Calculated properties

DFT-r2SCAN gives ZrRuNiSi$_{2}$ (space group I$\bar{4}$m2) a calculated band gap of 0.00 eV. DFT-PBEsol predicts that CoPdAgIn (space group Pmmm) (on the lattice of PtPdAgIn) has a calculated band gap of 0.00 eV. DFT-r2SCAN gives Na2ZnO2 (space group I4/mmm) a calculated band gap of 2.16 eV. r2SCAN+SOC predicts that TiV$_{3}$C$_{2}$N$_{2}$ (space group I4/mmm) has a calculated band gap of 0.00 eV. mBJ predicts that CsPbO$_{6}$I (space group P312) (at a pressure of 5 GPa) has a calculated band gap of 3.17 eV. DFT-HSE06 gives ordered Cd$_{0.5}$Zn$_{0.5}$Te (space group Pmc2$_{1}$) a calculated band gap of 1.82 eV. HISS+SOC gives InAlAsSb (space group Pmm2) a calculated band gap of 1.12 eV. DFT-r2SCAN predicts that Fe6ZnGe (space group P4/mmm) (+1.6% biaxial strain in the (001) plane, other dimensions held) has a calculated band gap of 0.00 eV. DFT-HSE06 predicts that Cu$_{2}$CdSnS$_{2}$Se$_{2}$ (space group C2) (+1.5% (001) biaxial strain, out-of-plane dimension fixed) has a calculated band gap of 0.88 eV. TM predicts that orthorhombic SiS$_{2}$ (space group Ibam) ([100]–[010] shear strain: +1.8%) has a calculated band gap of 2.88 eV. In experiments on unstrained KGaSnS4 (cubic, Pa-3), the band gap is 2.1 eV. DFT-HSE06 predicts that KGaSnS$_{4}$ (space group I$\bar{4}$) (-0.75% (001) biaxial strain) has a calculated band gap of 3.59 eV. HISS+SOC gives TaWSe3S (space group Pm) (+1.5% biaxial strain in the (001) plane) a calculated band gap of 0.00 eV.